DFT results

Within r²SCAN+rVV10, non-polar orthorhombic (Pbcn) Hf0.5Zr0.5O2 with Sc on 12.5% of the cation sites and W on 6.25% of the cation sites (stress-free, one quasi-random Hf13Zr13Sc4W2O64 cell) (remark: not checked against measurements) is found to have an E − E_Pca2_1 of 49.6 meV per formula unit.